| compound | space group | case | theory | remark | ¹⁷O isotropic hyperfine coupling constant [MHz] | ¹⁷O axial hyperfine parameter b with A∥ = a + 2b [MHz] | quadrupolar coupling constant χ of oxygen-17 [MHz] | Voronoi atomic spin population ρ [electrons] |
|---|---|---|---|---|---|---|---|---|
| HfZrO$_4$ | Pc | $\mathrm{Fe_{Hf}}$ center, polar orthorhombic phase, Hf and Zr in alternate (001) planes, charge 0, spin 3, about C1 symmetry, nucleus: O with 1 Fe at 2.07 Å, 1 Hf at 2.11 Å and 2 Zr at 2.13 to 2.25 Å, 2.07 Å from the atom with the most spin | PBEsol on HSE06 geometries | a lower, rearranged state exists; not a gapped ground state in this method | -8.50 | -2.68 | -0.91 | 0.116 |
| m-HfO$_2$ | - | $\mathrm{W_{i}}$ center, charge +1, spin 1/2, about C1 symmetry, nucleus: O with 4 Hf at 2.13 to 2.35 Å, 2.85 Å from the atom with the most spin | DD-PBE0 on HSE06 geometries | - | -30.4 | -6.63 | 0.60 | 0.059 |